Computed values

Formula & Symmetry & System & Functional & Remark & Result \\
\hline
amorphous In-Zn oxide (In:Zn = 1:2) & - & O atom (of a hydroxyl; neighbours Zn at 1.97 Å (which has 4 O), Zn at 2.13 Å (5 O), In at 2.41 Å (6 O); H at 0.972 Å; 0.97 Å from the defect) at interstitial H (charge -1; as a hydroxyl; nearest metals Zn at 2.5 Å, Zn at 2.5 Å, In at 2.7 Å, In at 2.9 Å and Zn at 3.0 Å) & LAK ΔSCF on r2SCAN geometries & a learned potential made the glass; it may ionize in a larger cell; metals trap two of the electrons, and in HSE06 such forms are almost never as stable as charge +1; includes a lasting rearrangement of the glass; without the cell's charged background, about 0.2 eV higher per unit of positive charge & ΔE$_{B}$(O 1s) with respect to the pristine-film O average 2.18 eV \\
amorphous Al2O3 between TaN(001) electrodes with 4.8 more O per nm² & - & O atom (bonded to 3 Al at 1.77 to 2.11 Å; 2.1 Å from the defect's centre; 3.4 Å into the amorphous Al2O3 from the electrode's outer plane) at an O vacancy (2.0 Å into the amorphous Al2O3 from the electrode's outer plane) in a stack & PBEsol ΔSCF on r2SCAN geometries & atoms' shifts narrowly missed their lab check; one small model of the interface; the stack has a lower, rebuilt form; includes a wider rearrangement of the stack & O 1s core-level shift relative to the same atom in the defect-free structure 0.35 eV; O 1s ΔBE, initial-state part (with defect minus without, same atom) 0.53 eV; contribution of final-state screening to the oxygen 1s XPS shift compared with the same atom without the defect -0.18 eV \\
amorphous HfO2 between Ti3AlC(001) electrodes & - & O atom (bonded to 4 Hf at 2.09 to 2.49 Å; 3.9 Å from the defect's centre; 4.2 Å into the amorphous HfO2 from the electrode's outer plane) at interstitial O (1.2 Å outside the electrode's outer plane) in a stack & r2SCAN ΔSCF & atoms' shifts narrowly missed their lab check; one small model of the interface; includes a wider rearrangement of the stack; the stack's own moments are left out; the shift's zero is unsure by a few tenths of an eV & O 1s BE shift (reference: mean peak position in defect-free amorphous HfO$_{2}$, 3–5.5 Å from the metal) 0.15 eV \\
adsorbate-free Cu(100) & - & O atom (bonded to N) of intact adsorbed NO, coverage 0.99 per nm² & r2SCAN ΔSCF on r2SCAN+rVV10 geometries & not checked against measurements & O 1s BE shift from O with 2 bonded H neighbors in H$_{2}$O vapor (WF of the adsorbate-free surface added) -5.30 eV; O 1s binding-energy shift excluding final-state relaxation, with the pre-adsorption surface work function added (reference: O bonded to 2 H in gas-phase H$_{2}$O) 1.42 eV; final-state (FS) term of the O 1s CLS (ref. O bound to 2 H in H$_{2}$O gas, adsorbate-free surface WF added) -6.72 eV \\
TaN(001)/a-HfO$_{2}$/TaN(001) stack with 4.8 extra O atoms per nm² & - & O atom (bonded to 1 Si at 1.64 Å and 2 Hf at 2.08 to 2.20 Å; bonded to the added Si; 4.3 Å into the amorphous HfO2 from the electrode's outer plane) at Si on Hf's site (3.0 Å into the amorphous HfO2 from the electrode's outer plane) in a stack & PBEsol ΔSCF on r2SCAN geometries & atoms' shifts narrowly missed their lab check; one small model of the interface; the stack has a lower, rebuilt form; includes a wider rearrangement of the stack; the shift's zero is unsure by a few tenths of an eV & O 1s BE shift (reference: mean peak position in defect-free amorphous HfO$_{2}$, 3–5.5 Å from the metal) 0.74 eV; initial-state term of ΔE$_{B}$(O 1s) relative to the mean E$_{B}$ at 3–5.5 Å from the metal in defect-free amorphous HfO$_{2}$ 0.14 eV; O 1s core-level shift due to final-state effects, taking as reference the mean line 3 to 5.5 Å from the metal in the defect-free amorphous HfO$_{2}$ layer 0.60 eV \\
SiO$_{2}$/4H-SiC(11$\bar{2}$0) stack & - & O atom (bonded to 2 Si at 1.61 Å with an angle of 164°; 2.0 Å from the defect's centre; 4.1 Å into the amorphous SiO2 from the interface) at an O vacancy (charge 0; 4.4 Å into the amorphous SiO2 from the interface) in a stack & HSE06 ΔSCF & atoms' shifts narrowly missed their lab check; one small model of the interface & O 1s core-level shift relative to the same atom in the defect-free structure -0.03 eV \\
monoclinic HfO2(010) between TiN(001) electrodes with 3.7 more O per nm² & - & O atom (bonded to 2 Hf at 1.97 to 2.12 Å and 1 La at 2.25 Å; bonded to the added La; 4.4 Å into the monoclinic HfO2(010) from the electrode's outer plane) at La on Hf's site (2.8 Å into the monoclinic HfO2(010) from the electrode's outer plane) in a stack & PBEsol ΔSCF on r2SCAN geometries & atoms' shifts narrowly missed their lab check; one small model of the interface; the shift's zero is unsure by a few tenths of an eV & O 1s CLS vs. the average BE 3–5.5 Å from the metal in defect-free m-HfO$_{2}$(010) -0.75 eV; frozen-orbital (initial-state) contribution to the O 1s BE shift relative to the mean line of defect-free monoclinic HfO$_{2}$(010) at 3–5.5 Å from the metal -0.73 eV; final-state relaxation contribution to the O 1s binding energy shift relative to the average for atoms 3 to 5.5 Å from the metal in pristine monoclinic HfO$_{2}$(010) -0.02 eV \\
amorphous indium zinc oxide with an atomic In:Zn ratio of 2:1 & - & O atom (of a hydroxyl; neighbours Zn at 2.01 Å (which has 5 O), Zn at 2.15 Å (5 O), In at 2.19 Å (6 O); H at 0.965 Å; 0.96 Å from the defect) at interstitial H (charge -1; as a hydroxyl; nearest metals Zn at 2.4 Å, In at 2.5 Å, Zn at 2.8 Å, Zn at 2.8 Å and Zn at 2.9 Å) & LAK ΔSCF on r2SCAN geometries & a learned potential made the glass; it may ionize in a larger cell; metals trap two of the electrons, and in HSE06 such forms are almost never as stable as charge +1; includes a lasting rearrangement of the glass; without the cell's charged background, about 0.2 eV higher per unit of positive charge & ΔE$_{B}$(O 1s) with respect to the pristine-film O average 1.47 eV \\
cubic Y2O3 & Ia-3 & Al on Y's site next to a vacancy of O, charge 0, on the Y site with 6 O at 2.25 to 2.33 Å, atom: O with 1 Al at 1.84 Å and 3 Y at 2.31 to 2.42 Å, 1.8 Å from the defect & HSE06 ΔSCF on r2SCAN geometries & such values missed their lab check & O 1s binding energy shift with respect to the pristine bulk 0.16 eV \\
a-In–Ga–Zn–O with cation ratio In:Ga:Zn = 2:1:2 & - & O atom (neighbours Zn at 1.98 Å (which has 4 O), Zn at 2.02 Å (5 O), In at 2.11 Å (6 O), In at 2.22 Å (6 O); 3.86 Å from the defect) at interstitial H (charge -1; as H on metal; nearest metals In at 1.8 Å, Zn at 1.9 Å, Ga at 2.7 Å, Zn at 2.8 Å and In at 3.6 Å) & LAK ΔSCF on r2SCAN geometries & not checked against measurements; a learned potential made the glass; usually not the lowest form at this charge; includes a lasting rearrangement of the glass; without the cell's charged background, about 0.2 eV higher per unit of positive charge & ΔE$_{B}$(O 1s) with respect to the pristine-film O average -0.64 eV \\
amorphous In$_{2}$O$_{3}$ (a-In$_{2}$O$_{3}$) & - & O atom (neighbours In at 2.15 Å (which has 5 O), In at 2.16 Å (6 O), In at 2.16 Å (6 O), In at 2.33 Å (6 O); 2.38 Å from the defect) at interstitial H (charge -1; as H on metal; nearest metals In at 1.7 Å, In at 2.2 Å, In at 2.6 Å, In at 2.8 Å and In at 2.9 Å) & r2SCAN ΔSCF & not checked against measurements; a learned potential made the glass; usually not the lowest form at this charge; without the cell's charged background, about 0.2 eV higher per unit of positive charge & ΔE$_{B}$(O 1s) with respect to the pristine-film O average -0.31 eV \\
amorphous Si$_{3}$N$_{4}$ slab terminated by NH$_{2}$ (4.3 nm⁻²) and NH (4.3 nm⁻²) & - & O atom (in a molecule with no bond to the surface; bonded to H and C; donating an H bond to N) of intact adsorbed iPrOH, coverage 0.86 per nm² & HSE06 ΔSCF on r2SCAN+rVV10 geometries & not checked against measurements; one small patch, and a learned potential made the glass; the surface is metastable, as it has a lower form & core-electron binding-energy shift of O 1s relative to O bonded to H and C in isopropanol vapour -2.30 eV \\
SiO$_{2}$ on (110)-oriented Si & - & O atom (bonded to 1 P at 1.61 Å and 1 Si at 1.63 Å with an angle of 153°; bonded to the added P; 1.8 Å into the amorphous SiO2 from the interface) at a Si dangling bond (backed by two O and one Si) with P in place of the Si (charge 0; 1.5 Å into the amorphous SiO2 from the interface) in a stack & PBEsol ΔSCF on HSE06 geometries & atoms' shifts narrowly missed their lab check; one small model of the interface & O 1s core-level shift relative to the same atom in the defect-free structure 0.14 eV; O 1s ΔBE, initial-state part (with defect minus without, same atom) 0.50 eV; contribution of final-state screening to the oxygen 1s XPS shift compared with the same atom without the defect -0.36 eV \\
hydroxylated m-ZrO$_{2}$($\bar{1}$11) slab with 4.5 bridge-bonded OH per nm² of surface & - & O atom (in C9H17N2O3Zr; bonded to C and O, and to Zr of the surface) of the adsorbed product of the step O-Zr(C5H5)(NMe2)2* + O3 → O-Zr(C5H5)(NMe2)(NMeCH2-OOOH)* (earlier: ZrCp(NMe2)3 binds at O-H and loses NMe2 as HNMe2), coverage 0.75 per nm² & r2SCAN ΔSCF on r2SCAN+rVV10 geometries & not checked against measurements; the product may have lower forms; less sure, as electrons probably drifted into a level that the hole pulls down & O 1s core-electron binding energy shift (ΔCEBE) relative to O bound to O in an isolated O$_{3}$ molecule -3.77 eV; final-state term of the O 1s CLS (ref. O bound to O in gas-phase O$_{3}$) -2.87 eV \\
a-In–Ga–Zn–O with cation ratio In:Ga:Zn = 3:1:2 & - & O atom (neighbours Ga at 1.90 Å (which has 4 O), Zn at 2.06 Å (4 O), In at 2.10 Å (6 O), In at 2.45 Å (6 O); 3.74 Å from the defect) at interstitial H (charge -1; as H on metal; nearest metals Zn at 1.7 Å, In at 1.8 Å, In at 2.8 Å, In at 2.8 Å and Ga at 3.4 Å) & r2SCAN ΔSCF & not checked against measurements; a learned potential made the glass; usually not the lowest form at this charge; without the cell's charged background, about 0.2 eV higher per unit of positive charge & ΔE$_{B}$(O 1s) with respect to the pristine-film O average -0.23 eV \\
amorphous Al$_{2}$O$_{3}$ with an amorphous ZrO$_{2}$ overlayer & - & O atom (bonded to 3 Al at 1.76 to 1.90 Å; 2.8 Å from the defect's centre; 2.7 Å into the amorphous Al2O3 from the interface) at an O vacancy (charge +2; 4.2 Å into the amorphous Al2O3 from the interface) in a stack & HSE06 ΔSCF & atoms' shifts narrowly missed their lab check; one small model of the interface; includes a wider rearrangement of the stack; includes this model's interface dipole & O 1s binding energy shift relative to the average inside the defect-free amorphous ZrO$_{2}$ 1.73 eV \\
amorphous gallium zinc oxide with an atomic Ga:Zn ratio of 1:2 & - & O atom (neighbours Ga at 1.91 Å (which has 4 O), Zn at 2.01 Å (3 O), Zn at 2.01 Å (4 O), Zn at 2.01 Å (4 O); 2.94 Å from the defect) at an O vacancy holding one H (charge +1; as H on metal; the missing O was bonded to 1 Ga and 3 Zn; nearest metals Zn at 1.7 Å, Zn at 2.3 Å, Zn at 2.5 Å, Zn at 2.6 Å and Ga at 3.3 Å) & r2SCAN ΔSCF & not checked against measurements; a learned potential made the glass; includes a lasting rearrangement of the glass; without the cell's charged background, about 0.2 eV higher per unit of positive charge & ΔE$_{B}$(O 1s) with respect to the pristine-film O average 0.19 eV \\
a-In–Ga–Zn–O with cation ratio In:Ga:Zn = 2:1:1 & - & O atom (neighbours Ga at 1.90 Å (which has 3 O), Zn at 1.91 Å (4 O), In at 2.12 Å (5 O); 2.48 Å from the defect) at an O vacancy holding one H (charge -1; as H on metal; the missing O was bonded to 1 In, 1 Ga and 1 Zn; nearest metals Ga at 1.5 Å, In at 1.8 Å, Zn at 2.1 Å, In at 3.6 Å and In at 3.6 Å) & LAK ΔSCF on r2SCAN geometries & not checked against measurements; a learned potential made the glass; it may ionize in a larger cell; metals trap two of the electrons, and in HSE06 such forms are almost never as stable as charge +1; without the cell's charged background, about 0.2 eV higher per unit of positive charge & ΔE$_{B}$(O 1s) with respect to the pristine-film O average -0.69 eV \\
amorphous gallium zinc oxide with an atomic Ga:Zn ratio of 2:1 & - & hydroxyl's O at an O vacancy holding two H (charge +2) & r2SCAN ΔSCF & a learned potential made the glass; without the cell's charged background, about 0.2 eV higher per unit of positive charge; some sites include a lasting rearrangement of the glass & mean shift in O 1s core-electron binding energy (ΔCEBE) across 8 sites, measured from the oxygen average in the defect-free film 1.78 eV; O 1s core-level shift (CLS) from the mean O 1s BE of the defect-free film, minimum across 8 sites 0.66 eV; O 1s core-level binding energy shift relative to the O average in the defect-free film (maximum over 8 sites) 2.17 eV \\
adsorbate-free W(110) & - & O atom (in C5H13O2Si; bonded to C and Si, and to W of the surface; one of 2 alike) of reacted Si(nPr)(OMe)3 (split into C5H13O2Si (on W) and CH3O (on W)), coverage 0.67 per nm² & r2SCAN ΔSCF on r2SCAN+rVV10 geometries & not checked against measurements; other products may be lower & core-level O 1s binding-energy shift (relative to O bonded to C and Si in gaseous Si(nPr)(OMe)3, after adding the adsorbate-free surface's work function) -0.45 eV; initial-state part of the O 1s shift (relative to O bonded to C and Si in gaseous Si(nPr)(OMe)3, after adding the adsorbate-free surface's work function) 2.36 eV; final-state (screening) part of the O 1s shift (relative to O bonded to C and Si in gaseous Si(nPr)(OMe)3, after adding the adsorbate-free surface's work function) -2.81 eV \\
amorphous gallium zinc oxide with an atomic Ga:Zn ratio of 1:5 & - & O atom (of those within 4 Å) whose 1s level changes most at an O vacancy holding one H (charge +1) & HSE06 ΔSCF on r2SCAN geometries & not checked against measurements; a learned potential made the glass; without the cell's charged background, about 0.2 eV higher per unit of positive charge; some sites include a lasting rearrangement of the glass & mean O 1s core-level binding-energy shift over the 3 sites bonded to 4 Zn (relative to the O mean in the defect-free film) 0.32 eV \\
amorphous In-Ga-Zn oxide (In:Ga:Zn = 3:2:1) & - & O atom (neighbours Ga at 1.88 Å (which has 6 O), Ga at 1.92 Å (5 O), Zn at 1.94 Å (4 O), Zn at 2.37 Å (5 O)), defect-free, quenched sample 6 & LAK ΔSCF on r2SCAN geometries & not checked against measurements; a learned potential made the glass & ΔE$_{B}$(O 1s) with respect to the pristine-film O average 0.04 eV \\
amorphous InGaZnO$_{4}$ with an amorphous Al$_{2}$O$_{3}$ overlayer & - & O atom (bonded to 1 Al at 1.77 Å, 1 Ga at 1.94 Å and 1 In at 2.19 Å; 2.3 Å from the defect's centre; 0.2 Å into the amorphous InGaZnO4 from the interface) at an O vacancy (charge 0; 0.2 Å into the amorphous InGaZnO4 from the interface) in a stack & PBEsol ΔSCF on HSE06 geometries & atoms' shifts narrowly missed their lab check; one small model of the interface & O 1s binding energy shift relative to the average inside the defect-free amorphous InGaZnO$_{4}$ -0.10 eV; O 1s ΔBE (initial-state part, ref. mean BE inside a-InGaZnO$_{4}$ without the defect) -0.50 eV; core-hole relaxation contribution to the O 1s chemical shift vs. the defect-free a-InGaZnO$_{4}$ interior average 0.40 eV \\
amorphous Si$_{2}$N$_{2}$O with surface densities of 1.7 NH$_{2}$, 3.4 OH and 3.4 NH per nm² & - & O atom (bonded to C, and to Si of the surface; accepting an H bond from O) of intact adsorbed acetone, coverage 0.85 per nm² & HSE06 ΔSCF on r2SCAN+rVV10 geometries & not checked against measurements; one small patch, and a learned potential made the glass; the surface is metastable, as it has a lower form & core-level O 1s binding-energy shift (relative to O bonded to C in gaseous acetone) -0.93 eV \\